Calculations on Ru-on-Ru(10-15) thermal ALD (Ru(PhEt)(chd) → HCOOH) (doses: 10 Pa for 2 s then 100 Pa for 10 s, with 5 s purges, PhEt: ethylbenzene, chd: 1,3-cyclohexadiene) with a mean-field microkinetic model on r2SCAN+rVV10//rev-vdW-DF2 (worse than guessing on published processes) (remark: this model missed its lab check; every site acts as a step edge in the model; the precursor already loosens a ligand as it lands; the model has no sink for the precursor's carbon, so any that stays limits growth; unlimited, CVD-like growth from an endless supply of gas) yield a net Ru GPC at 200 °C of 0.61 atoms/nm².